| compound | space group | case | theory | remark | result |
|---|---|---|---|---|---|
| UO₂(SeO₃) | #11 | mobile electrons | HSE06+SOC | The electrons are so heavy that they may hop rather than move in bands, which the calculation assumes | Seebeck coefficient S at T = 300 K and doping concentration 1e+18 cm⁻³ -788 uV/K; Seebeck coefficient S at T = 300 K and doping concentration 1e+19 cm⁻³ -590 uV/K; Seebeck coefficient S at T = 300 K and doping concentration 1e+20 cm⁻³ -392 uV/K; Seebeck coefficient S at T = 300 K and doping concentration 1e+21 cm⁻³ -191 uV/K |
| Zn₂BeO₃ | #44 | holes | HSE06+SOC | - | Seebeck coefficient S at T = 300 K and doping concentration 1e+18 cm⁻³ 584 uV/K; Seebeck coefficient S at T = 300 K and doping concentration 1e+19 cm⁻³ 386 uV/K; Seebeck coefficient S at T = 300 K and doping concentration 1e+20 cm⁻³ 199 uV/K; Seebeck coefficient S at T = 300 K and doping concentration 1e+21 cm⁻³ 68 uV/K |
| BaLaAgTe₂Se | #63 | mobile electrons | HSE06+SOC | - | Seebeck coefficient S at T = 300 K and doping concentration 1e+18 cm⁻³ -419 uV/K; Seebeck coefficient S at T = 300 K and doping concentration 1e+19 cm⁻³ -227 uV/K; Seebeck coefficient S at T = 300 K and doping concentration 1e+20 cm⁻³ -77 uV/K |
| Na2U2SiO8F2 | I41/amd | electrons | HSE06+SOC | The electrons are so heavy that they may hop rather than move in bands, which the calculation assumes | Seebeck coefficient S at T = 300 K and doping concentration 1e+18 cm⁻³ -804 uV/K; Seebeck coefficient S at T = 300 K and doping concentration 1e+19 cm⁻³ -606 uV/K; Seebeck coefficient S at T = 300 K and doping concentration 1e+20 cm⁻³ -408 uV/K; Seebeck coefficient S at T = 300 K and doping concentration 1e+21 cm⁻³ -214 uV/K |
| BaSe₂S | #113 | mobile electrons | r²SCAN+SOC | - | Seebeck coefficient S at T = 300 K and doping concentration 1e+18 cm⁻³ -472 uV/K; Seebeck coefficient S at T = 300 K and doping concentration 1e+19 cm⁻³ -278 uV/K; Seebeck coefficient S at T = 300 K and doping concentration 1e+20 cm⁻³ -111 uV/K; Seebeck coefficient S at T = 300 K and doping concentration 1e+21 cm⁻³ -47 uV/K |
| K₂PdF₄ | #12 | mobile electrons | HSE06+SOC | The electrons are so heavy that they may hop rather than move in bands, which the calculation assumes | Seebeck coefficient S at T = 300 K and doping concentration 1e+18 cm⁻³ -779 uV/K; Seebeck coefficient S at T = 300 K and doping concentration 1e+19 cm⁻³ -580 uV/K; Seebeck coefficient S at T = 300 K and doping concentration 1e+20 cm⁻³ -382 uV/K; Seebeck coefficient S at T = 300 K and doping concentration 1e+21 cm⁻³ -185 uV/K |
| Ga₂Se₃ | #109 | mobile electrons | HSE06+SOC | - | Seebeck coefficient S at T = 300 K and doping concentration 1e+18 cm⁻³ -493 uV/K; Seebeck coefficient S at T = 300 K and doping concentration 1e+19 cm⁻³ -302 uV/K; Seebeck coefficient S at T = 300 K and doping concentration 1e+20 cm⁻³ -134 uV/K; Seebeck coefficient S at T = 300 K and doping concentration 1e+21 cm⁻³ -47 uV/K |
| Au₃AsS₃ | #161 | mobile electrons | r²SCAN+SOC | - | Seebeck coefficient S at T = 300 K and doping concentration 1e+18 cm⁻³ -475 uV/K; Seebeck coefficient S at T = 300 K and doping concentration 1e+19 cm⁻³ -287 uV/K; Seebeck coefficient S at T = 300 K and doping concentration 1e+20 cm⁻³ -153 uV/K; Seebeck coefficient S at T = 300 K and doping concentration 1e+21 cm⁻³ -40 uV/K |
| K₂NaGaP₂ | #72 | mobile electrons | HSE06+SOC | - | Seebeck coefficient S at T = 300 K and doping concentration 1e+18 cm⁻³ -515 uV/K; Seebeck coefficient S at T = 300 K and doping concentration 1e+19 cm⁻³ -320 uV/K; Seebeck coefficient S at T = 300 K and doping concentration 1e+20 cm⁻³ -147 uV/K; Seebeck coefficient S at T = 300 K and doping concentration 1e+21 cm⁻³ -79 uV/K |
| BaS4O13 | C2/c | holes | HSE06+SOC | The holes are so heavy that they may hop rather than move in bands, which the calculation assumes | Seebeck coefficient S at T = 300 K and doping concentration 1e+18 cm⁻³ 778 uV/K; Seebeck coefficient S at T = 300 K and doping concentration 1e+19 cm⁻³ 580 uV/K; Seebeck coefficient S at T = 300 K and doping concentration 1e+20 cm⁻³ 381 uV/K; Seebeck coefficient S at T = 300 K and doping concentration 1e+21 cm⁻³ 179 uV/K |
| TiSnO4 | I41md | electrons | HSE06+SOC | - | Seebeck coefficient S at T = 300 K and doping concentration 1e+18 cm⁻³ -503 uV/K; Seebeck coefficient S at T = 300 K and doping concentration 1e+19 cm⁻³ -308 uV/K; Seebeck coefficient S at T = 300 K and doping concentration 1e+20 cm⁻³ -132 uV/K; Seebeck coefficient S at T = 300 K and doping concentration 1e+21 cm⁻³ -37 uV/K |
| Pt₅TlAs | #123 | holes | HSE06+SOC | - | Seebeck coefficient S at T = 300 K and doping concentration 1e+18 cm⁻³ -2 uV/K; Seebeck coefficient S at T = 300 K and doping concentration 1e+19 cm⁻³ -2 uV/K; Seebeck coefficient S at T = 300 K and doping concentration 1e+20 cm⁻³ -1 uV/K; Seebeck coefficient S at T = 300 K and doping concentration 1e+21 cm⁻³ 3 uV/K |
| cubic perovskite RbHgF₃ | - | mobile electrons | HSE06+SOC | - | Seebeck coefficient S at T = 300 K and doping concentration 1e+18 cm⁻³ -369 uV/K; Seebeck coefficient S at T = 300 K and doping concentration 1e+19 cm⁻³ -182 uV/K; Seebeck coefficient S at T = 300 K and doping concentration 1e+20 cm⁻³ -53 uV/K |
| NZP-type SrZr₄(PO₄)₆ | - | holes | r²SCAN+SOC | The holes are so heavy that they may hop rather than move in bands, which the calculation assumes | Seebeck coefficient S at T = 300 K and doping concentration 1e+18 cm⁻³ 779 uV/K; Seebeck coefficient S at T = 300 K and doping concentration 1e+19 cm⁻³ 580 uV/K; Seebeck coefficient S at T = 300 K and doping concentration 1e+20 cm⁻³ 382 uV/K; Seebeck coefficient S at T = 300 K and doping concentration 1e+21 cm⁻³ 181 uV/K |
| ZnInAlTe₃Se | #1 | mobile electrons | r²SCAN+SOC | - | Seebeck coefficient S at T = 300 K and doping concentration 1e+18 cm⁻³ -410 uV/K; Seebeck coefficient S at T = 300 K and doping concentration 1e+19 cm⁻³ -224 uV/K; Seebeck coefficient S at T = 300 K and doping concentration 1e+20 cm⁻³ -106 uV/K; Seebeck coefficient S at T = 300 K and doping concentration 1e+21 cm⁻³ -33 uV/K |
| SrTeO₃ | #14 | mobile electrons | HSE06+SOC | - | Seebeck coefficient S at T = 300 K and doping concentration 1e+18 cm⁻³ -566 uV/K; Seebeck coefficient S at T = 300 K and doping concentration 1e+19 cm⁻³ -368 uV/K; Seebeck coefficient S at T = 300 K and doping concentration 1e+20 cm⁻³ -177 uV/K; Seebeck coefficient S at T = 300 K and doping concentration 1e+21 cm⁻³ -39 uV/K |
| NbCoSn | #216 | holes | HSE06+SOC | - | Seebeck coefficient S at T = 300 K and doping concentration 1e+18 cm⁻³ 688 uV/K; Seebeck coefficient S at T = 300 K and doping concentration 1e+19 cm⁻³ 491 uV/K; Seebeck coefficient S at T = 300 K and doping concentration 1e+20 cm⁻³ 305 uV/K; Seebeck coefficient S at T = 300 K and doping concentration 1e+21 cm⁻³ 152 uV/K |
| Pb₂B₂O₅ | #1 | holes | HSE06+SOC | - | Seebeck coefficient S at T = 300 K and doping concentration 1e+18 cm⁻³ 660 uV/K; Seebeck coefficient S at T = 300 K and doping concentration 1e+19 cm⁻³ 462 uV/K; Seebeck coefficient S at T = 300 K and doping concentration 1e+20 cm⁻³ 267 uV/K; Seebeck coefficient S at T = 300 K and doping concentration 1e+21 cm⁻³ 85 uV/K |
| NiRhAs | #129 | holes | r²SCAN+SOC | The undoped crystal's own electrons and holes change the coefficient by 10 μV/K or more up to 10²¹ per cm³ at 300 K, up to 10²¹ at 600 K and up to 10²¹ at 900 K, and the second set's often at heavier doping and lower temperature too. Those values, of which some even have their sign reversed, hang on the overlap, and on giving electrons and holes the same relaxation time. r2SCAN can close a real gap. HSE06 gives these bands no gap | Seebeck coefficient S at T = 300 K and doping concentration 1e+18 cm⁻³ -5 uV/K; Seebeck coefficient S at T = 300 K and doping concentration 1e+19 cm⁻³ -5 uV/K; Seebeck coefficient S at T = 300 K and doping concentration 1e+20 cm⁻³ -5 uV/K; Seebeck coefficient S at T = 300 K and doping concentration 1e+21 cm⁻³ -6 uV/K |
| LaAs₂ | #14 | mobile electrons | HSE06+SOC | - | Seebeck coefficient S at T = 300 K and doping concentration 1e+18 cm⁻³ -453 uV/K; Seebeck coefficient S at T = 300 K and doping concentration 1e+19 cm⁻³ -261 uV/K; Seebeck coefficient S at T = 300 K and doping concentration 1e+20 cm⁻³ -99 uV/K; Seebeck coefficient S at T = 300 K and doping concentration 1e+21 cm⁻³ -22 uV/K |
| BaMg₂Ti₂O₇ | #44 | mobile electrons | HSE06+SOC | - | Seebeck coefficient S at T = 300 K and doping concentration 1e+18 cm⁻³ -645 uV/K; Seebeck coefficient S at T = 300 K and doping concentration 1e+19 cm⁻³ -447 uV/K; Seebeck coefficient S at T = 300 K and doping concentration 1e+20 cm⁻³ -255 uV/K; Seebeck coefficient S at T = 300 K and doping concentration 1e+21 cm⁻³ -96 uV/K |
| Ba₃Te₂O₉ | #194 | holes | HSE06+SOC | - | Seebeck coefficient S at T = 300 K and doping concentration 1e+18 cm⁻³ 648 uV/K; Seebeck coefficient S at T = 300 K and doping concentration 1e+19 cm⁻³ 451 uV/K; Seebeck coefficient S at T = 300 K and doping concentration 1e+20 cm⁻³ 266 uV/K; Seebeck coefficient S at T = 300 K and doping concentration 1e+21 cm⁻³ 114 uV/K |
| BeCdGe₂As₄ | #82 | mobile electrons | r²SCAN+SOC | The undoped crystal's own electrons and holes change the coefficient by 10 μV/K or more up to 10¹⁹ per cm³ at 900 K, and the second set's often at heavier doping and lower temperature too. Those values hang on the gap, and on giving electrons and holes the same relaxation time. r2SCAN usually makes a gap too narrow. HSE06 gives these bands a gap of 0.91 eV | Seebeck coefficient S at T = 300 K and doping concentration 1e+18 cm⁻³ -365 uV/K; Seebeck coefficient S at T = 300 K and doping concentration 1e+19 cm⁻³ -181 uV/K; Seebeck coefficient S at T = 300 K and doping concentration 1e+20 cm⁻³ -62 uV/K; Seebeck coefficient S at T = 300 K and doping concentration 1e+21 cm⁻³ -39 uV/K |
| K2Cd(N3)4 | C2/m | holes | HSE06+SOC | - | Seebeck coefficient S at T = 300 K and doping concentration 1e+18 cm⁻³ 695 uV/K; Seebeck coefficient S at T = 300 K and doping concentration 1e+19 cm⁻³ 497 uV/K; Seebeck coefficient S at T = 300 K and doping concentration 1e+20 cm⁻³ 301 uV/K; Seebeck coefficient S at T = 300 K and doping concentration 1e+21 cm⁻³ 123 uV/K |